DFT results

compound, system, functional, result
gaseous SiF2, -, PBE0-D3(BJ), dipole moment μ 1.12 D; HOMO eigenvalue -8.38 eV; computed HOMO-LUMO gap 6.16 eV; E_ZPE 12.2 kJ mol⁻¹; Sm° (T = 298 K) 257 J/(mol K)
gaseous WO2HBr, -, PBE0-D3(BJ), "dipole moment 2.37 D; HOMO energy, E_HOMO -9.49 eV; computed HOMO–LUMO gap 6.04 eV; vibrational zero-point energy 38.5 kJ mol⁻¹; standard-state entropy at 298 K 333 J/(mol K); calculated harmonic wavenumber of the strongest IR absorption band 1029 1/cm"
gaseous SiMe3F, -, PBE0-D3(BJ), "dipole moment 1.84 D; HOMO energy, E_HOMO -8.59 eV; computed HOMO–LUMO gap 8.31 eV; vibrational zero-point energy 297.4 kJ mol⁻¹; standard-state entropy at 298 K 352 J/(mol K); calculated harmonic wavenumber of the strongest IR absorption band 867 1/cm"
gaseous Zn(hmds)2, hmds: bis(trimethylsilyl)amido, PBE0-D3(BJ), "dipole moment 0.02 D; HOMO energy, E_HOMO -6.71 eV; computed HOMO–LUMO gap 6.23 eV; vibrational zero-point energy 1198.8 kJ mol⁻¹; standard-state entropy at 298 K 867 J/(mol K); calculated harmonic wavenumber of the strongest IR absorption band 907 1/cm"
gaseous AlMe2(GeH3), name: (germyl)dimethylaluminium, ωB97M-V without VV10//ωB97X-D3(BJ), μ 1.63 D
gaseous NbCl4(hmds), hmds: bis(trimethylsilyl)amido, PBE0-D3(BJ), "dipole moment 5.42 D; HOMO energy, E_HOMO -8.04 eV; computed HOMO–LUMO gap 4.53 eV; vibrational zero-point energy 619.7 kJ mol⁻¹; standard-state entropy at 298 K 663 J/(mol K); calculated harmonic wavenumber of the strongest IR absorption band 910 1/cm"
gaseous V(SH), name: (sulfanyl)vanadium, ωB97M-V without VV10//ωB97X-D3(BJ), μ 4.34 D
gaseous RuH(OSi(CH3)(OSiH3)2)(chd)(CO)2, "chd: 1,3-cyclohexadiene", ωB97X-D3(BJ), dipole moment μ 4.68 D
isolated neutral Cl–Y diatomic system, "lowest state found, positive when the dipole vector (− to +) points toward Y", scalar-relativistic r2SCAN, dipole moment μ at an interatomic distance of 1.8 Å 0.73 D; dipole moment μ at an interatomic distance of 2 Å 1.02 D; dipole moment μ at an interatomic distance of 2.2 Å 1.63 D
"gaseous WC4F6O4, the monomer of W2(O2CCF3)4", "from the crystal with space group P-1, 1 formula unit per primitive cell, hypothetical packing copied from the Mo analogue", rev-vdW-DF2, dipole moment μ 0.09 D
isolated neutral Si–Br diatomic system, "lowest state found, positive when the dipole vector (− to +) points toward Br", scalar-relativistic r2SCAN, dipole moment μ at an interatomic distance of 1.8 Å 1.67 D; dipole moment μ at an interatomic distance of 2 Å 0.67 D
gaseous [BFCl2]2, -, PBE0-D3(BJ), "dipole moment 0.46 D; HOMO energy, E_HOMO -9.46 eV; computed HOMO–LUMO gap 8.24 eV; vibrational zero-point energy 49.8 kJ mol⁻¹; standard-state entropy at 298 K 437 J/(mol K); calculated harmonic wavenumber of the strongest IR absorption band 999 1/cm"
an isolated pair of neutral Tc and Au atoms, "lowest electronic state found, positive if the Au end is positive", scalar-relativistic r2SCAN, dipole moment μ at an interatomic distance of 1.5 Å -0.78 D; dipole moment μ at an interatomic distance of 1.6 Å -0.33 D; dipole moment μ at an interatomic distance of 1.8 Å -0.40 D; dipole moment μ at an interatomic distance of 2 Å -0.68 D; dipole moment μ at an interatomic distance of 2.2 Å -1.17 D
isolated neutral Ge–W diatomic system, "lowest state found, positive when the dipole vector (− to +) points toward W", scalar-relativistic r2SCAN, dipole moment μ at an interatomic distance of 0.8 Å 4.16 D; dipole moment μ at an interatomic distance of 0.9 Å 3.87 D; dipole moment μ at an interatomic distance of 1 Å 3.50 D; dipole moment μ at an interatomic distance of 1.1 Å 1.20 D; dipole moment μ at an interatomic distance of 1.2 Å 1.27 D; dipole moment μ at an interatomic distance of 1.3 Å -0.79 D
gaseous Bi(OtBu)3, name: tris(tert-butoxo)bismuth, ωB97M-V without VV10//ωB97X-D3(BJ), μ 2.68 D
gaseous Sc(iPr)Cl2, -, PBE0-D3(BJ), "dipole moment 3.30 D; HOMO energy, E_HOMO -6.83 eV; computed HOMO–LUMO gap 4.73 eV; vibrational zero-point energy 245.1 kJ mol⁻¹; standard-state entropy at 298 K 416 J/(mol K); calculated harmonic wavenumber of the strongest IR absorption band 463 1/cm"
"gaseous GaC10H21N2, the monomer of Ga2(C8H15N2)2(Me)4 (C8H15N2 has SMILES CC(C)(C)N=C1CCC[N-]1)", "from the crystal with space group P21/c, 4 formula units per primitive cell, hypothetical packing copied from the Al analogue", rev-vdW-DF2, dipole moment μ 2.58 D
gaseous TiCl3I, name: trichloroiodotitanium, ωB97M-V without VV10//ωB97X-D3(BJ), μ 0.38 D
gaseous RuI2, name: ruthenium diiodide, ωB97M-V without VV10//ωB97X-D3(BJ), μ 0.00 D
isolated neutral Na–Si diatomic system, "lowest state found, positive when the dipole vector (− to +) points toward Si", scalar-relativistic r2SCAN, dipole moment μ at an interatomic distance of 0.1 Å 2.65 D; dipole moment μ at an interatomic distance of 0.125 Å 2.31 D; dipole moment μ at an interatomic distance of 0.15 Å 1.97 D; dipole moment μ at an interatomic distance of 0.2 Å 1.46 D; dipole moment μ at an interatomic distance of 0.25 Å 1.19 D; dipole moment μ at an interatomic distance of 0.3 Å 1.10 D
gaseous SO(OH)2, name: sulfurous acid, ωB97M-V without VV10//ωB97X-D3(BJ), μ 1.64 D
an isolated pair of neutral Ga and I atoms, "lowest electronic state found, positive if the I end is positive", scalar-relativistic r2SCAN, dipole moment μ at an interatomic distance of 2.2 Å 0.11 D
gaseous Mg(CF3)Cl, -, PBE0-D3(BJ), "dipole moment 0.73 D; HOMO energy, E_HOMO -8.44 eV; computed HOMO–LUMO gap 6.67 eV; vibrational zero-point energy 37.1 kJ mol⁻¹; standard-state entropy at 298 K 347 J/(mol K); calculated harmonic wavenumber of the strongest IR absorption band 1040 1/cm"
an isolated pair of neutral Li and Hg atoms, "lowest electronic state found, positive if the Hg end is positive", scalar-relativistic r2SCAN, dipole moment μ at an interatomic distance of 0.4 Å -1.36 D; dipole moment μ at an interatomic distance of 0.45 Å -1.29 D; dipole moment μ at an interatomic distance of 0.5 Å -1.27 D; dipole moment μ at an interatomic distance of 0.6 Å -1.54 D; dipole moment μ at an interatomic distance of 0.7 Å -2.35 D; dipole moment μ at an interatomic distance of 0.8 Å -3.45 D